A surface O atom (bonded to H and 2 Al, and to Mg of the adsorbate; donating 2 H bonds to O; 0.1 Å above the adsorbate-free surface's top heavy atom; one of 2 alike) beside intact adsorbed MgCp2 on hydroxylated α-Al$_{2}$O$_{3}$(0001) surface with 15.3 bridging OH groups per nm² (coverage 0.73 per nm²) was studied in r2SCAN ΔSCF on r2SCAN+rVV10 geometries (remark: its lab check passed, but had no case like this; partly dissociated, with a bond stretched by over 18%), where its O 1s XPS binding energy referred to the vacuum level of the surface before adsorption and calibrated to a single measured peak equals 535.98 eV, its XPS chemical shift of O 1s from the substrate component equals 1.74 eV, its O 1s initial-state shift vs. the substrate line equals 1.23 eV and its final-state (screening) contribution to the O 1s binding energy shift from the substrate line equals 0.51 eV.

the gas-phase dissociation ZrF3(NMe2) → ZrF3 + NMe2 was studied in r2SCAN-D4//ωB97X-D3(BJ) (remark: not checked against measurements), where its bond dissociation energy D_0 equals 3.68 eV.

Within harmonic transition-state theory on rev-vdW-DF2, the reaction CH3C(O)CHC(CH2)O* → CH2C(O)CHC(CH2)O* + H* on Pt(111) (remark: this method missed its lab check on barriers) is found to have a log10 of the forward rate constant in s⁻¹ at 200 °C of 5.0, a log10 of the forward rate constant in s⁻¹ at 300 °C of 6.2, a log10 of the forward rate constant in s⁻¹ at 400 °C of 7.1 and a 300 °C reverse rate constant per site at unit coverages, log10(k/s⁻¹) of 5.4.

wurtzite-type GaN with lithium substituted on 8.33% and hafnium on 16.7% of the cation sites (stress-free, one quasi-random Ga36Hf8Li4N48 cell) was studied in DFT (LDA) (remark: not checked against measurements), where its static relative permittivity ε$_{r}$ normal to c at constant strain equals 10.71 and its static dielectric tensor component ε$_{33}$ at fixed strain equals 12.76.

the reaction CH2CHCO* → CHCHCO* + H* on Rh(111) was studied in r2SCAN+rVV10//rev-vdW-DF2 (remark: the same calculation in rev-vdW-DF2 missed its lab check; the slab's lower magnetic state isn't used), where its forward barrier E$_{a}$,fwd, referenced to the adsorbed reactant equals 0.46 eV.

Within r2SCAN+rVV10//rev-vdW-DF2, the formation of Ni(NO)* and cyclo[CCHCHCHCH]* from Ni(cyclo[CCHCHCHCH])(NO)* on the NiSi$_{2}$(111) surface terminated by Si atoms (remark: the same calculation in rev-vdW-DF2 missed its lab check) is found to have a forward barrier E$_{a}$,fwd, referenced to the adsorbed reactant of 1.68 eV.

Within PBE0-D3(BJ) on r2SCAN+rVV10 geometries, the reaction B-N + H2 → B-H + H-N of one molecule with one B-N bond in amorphous SiBCN (hydrogen content 8 at.%, cell composition Si$_{28}$B$_{24}$N$_{54}$C$_{8}$H$_{10}$) (at one 1.46 Å bond picked for a low transition state, with the attacked B bonded to 1 N and 2 C, and the leaving N to 1 B and 2 Si at angles of 98° and 130° to the bond) (remark: barely checked against measurements; the glass is a bond-switching model; this glass's gap and easiest reactions may be those of defects; probably about 0.2 eV too low, to judge by coupled cluster on molecules; the attacked bond doesn't fully break) is found to have a transition-state energy relative to the gas-phase molecule and pristine glass of 0.85 eV and an E$_{TS}$ − E(lowest state of the molecule beside the bond) of 1.03 eV.

orthorhombic titanium diarsenide (TiAs$_{2}$) [Pnnm, orthorhombic] (r2SCAN structure, axes c < a < b) was studied in DFT-r2SCAN, where its areal ballistic conductance for transport normal to the (111) plane equals 0.121 ×10¹⁵ S/m².

the vapor-phase conversion of AlF$_{3}$ to Al(CH$_{3}$CH(CH$_{3}$)O)F$_{2}$ by protonolysis with CH$_{3}$CH(CH$_{3}$)OH (byproduct HF) was studied in PW6B95-D3(BJ)//ωB97X-D3(BJ), where its ΔH$_{r}$(T = 298 K) equals 36.8 kJ/mol.

gaseous Mg(NH2) (name: amidomagnesium) was studied in ωB97M-V//ωB97X-D3(BJ), where its change in cation energy upon geometry optimization from the neutral structure equals -0.06 eV and its anion relaxation energy (E$_{relaxed}$ − E$_{neutral}$ geometry) equals -0.04 eV.

SiCl(CH$_{3}$)$_{3}$(ads) on Co(0001) was studied in optB88-vdW//rev-vdW-DF2 (remark: the same calculation in rev-vdW-DF2 missed its lab check on binding energies), where its harmonic Gibbs free energy of adsorption at 10 Pa and 200 °C equals 0.53 eV, its harmonic Gibbs free energy of adsorption at 10 Pa and 300 °C equals 0.76 eV and its harmonic Gibbs free energy of adsorption at 10 Pa and 400 °C equals 1.00 eV.

Within r2SCAN-D4/SMD//B3LYP-D4, the oxidation of the Ge–H bond in the SiGe cluster model GeH(SiH$_{3}$)F–H by HO$_{2}$⁻ in water (3 further explicit waters, etchant at 1 mol/L, multistep oxidation) (remark: this method missed its lab check) is found to have a ΔG of the reactant complex vs. separated reactants (25 °C) of 17.1 kJ/mol, a free energy of the adduct intermediate relative to the isolated reactants at 25 °C of -19.0 kJ/mol, a Gibbs energy at 25 °C of the second activated complex (formation of H–O, scission of Ge–H and O–O, transfer of hydrogen) taking the separated reactants as zero of 50.6 kJ/mol and a relative Gibbs energy of the post-reaction complex (25 °C, separated reactants as zero) of -384.3 kJ/mol.

Ti$_\text{i}$ in diamond-cubic germanium (in its lowest form at each charge) was studied in DD-r2SCAN, where its trace of the relaxation volume tensor for q = +2, E$_{F}$ at the VBM equals 16.9 Å^3, its relaxation volume at charge +2, Fermi level at the bottom of the conduction band equals 32.4 Å^3, its biaxial strain coefficient of the formation energy ((001) plane, tensile strain positive) in charge state +2, Fermi energy at the valence-band maximum equals -102 meV/%, its strain derivative of the defect formation energy for uniaxial stress along [110] (tensile strain positive), charge state +2, E$_{F}$ at the VBM, minimum over defect orientations equals -52 meV/% and its strain coefficient of the formation energy (tension positive) for uniaxial loading along [110] with free lateral relaxation, most positive over orientations, charge +2, Fermi level at E$_{V}$ equals -48 meV/%.

a single Li interstitial in a-C:H with 36% H content (mean over cells' lowest sites) was studied in DD-PBE0 on r2SCAN geometries (remark: not checked against measurements; the glass is a bond-switching model; charge or spin leaves the guest in some cells), where its ε(1+/0) − E$_{v}$ equals 2.07 eV.

Within B3LYP-D4/C-PCM, the first transition state in the aqueous cleavage of the Si-N bond of Si(NHSiH3)3-NH2 (a cluster model of silicon nitride) by HF with H3PO4 (3 further explicit waters, etchant at 1 mol/L, its parts already together, associative path; at this point: Si-O forms) is found to have a Si(central)–N(leaving) bond length of 1.921 Å, an absolute value of the imaginary frequency of 64 1/cm, a length of the forming Si–O bond of 2.409 Å and an attack angle relative to the bond to the leaving group of 174 deg.

wurtzite GaN with La on 16.7% of the cation sites (stress-free, one quasi-random Ga40La8N48 cell, single domain) was studied in r2SCAN+rVV10 (remark: not checked against measurements), where its C11 equals 262 GPa, its C12 equals 128 GPa, its C13 equals 104 GPa, its C33 equals 288 GPa and its C44 equals 66 GPa.